DFT results

[DD-RSH-CAM] SbNS2Cl6 (Immm, #71), under 8 GPa pressure: theoretical smallest direct gap = 2.660 eV
[evGW0@r2SCAN] SnTi2SSe5 (P3m1, #156), lattice fixed to that of Hf2SnSSe5: theoretical VBM–CBM gap = 1.02 eV
[rev-vdW-DF2] titanium ditelluride (TiTe2) (P63/mmc, #194): heat of formation = -0.60 eV atom⁻¹; vs experiment: TiTe2 (P-3m1): formation enthalpy -50.9 kcal/mol
[DFT (PBEsol)] MnGe2SSe2 (Imm2, #44) (remark: doubtful: the gap is so narrow that the bands may be inverted): reciprocal of the direction-averaged inverse hole effective mass = 0.090 m_e
[HSE06+D3] Ga3AlS4Br4 (Cm, #8): crystallographic density Dx = 3.583 g cm⁻³, average distance from each atom to its closest neighbor = 2.273 angstrom, lattice parameter a = 10.58 angstrom, b-axis lattice constant = 7.401 angstrom, unit-cell parameter c = 8.098 angstrom, conventional-cell β = 90.11 deg
[OFR2] cesium tetrafluoromanganate(II) (Cs2MnF4) (I4/mmm, #139) (remark: doubtful: it includes the strain energy of another functional's geometry): heat of formation = -2.64 eV atom⁻¹
[DFT (r2SCAN)] LiPtZr3Hf3 (R3, #146): crystallographic density Dx = 10.28 g cm⁻³, average distance from each atom to its closest neighbor = 2.753 angstrom, lattice parameter a = 7.686 angstrom, unit-cell parameter c = 9.578 angstrom, mean distance d_avg of the 12 nearest atoms from the Li site = 3.072 angstrom
[DFT (PBEsol)] CrNb2Ti2N5 (R-3m, #166), ordered R-3m structure with 29% unlike-atom pairs: net spin moment = 0.21 μ_B/atom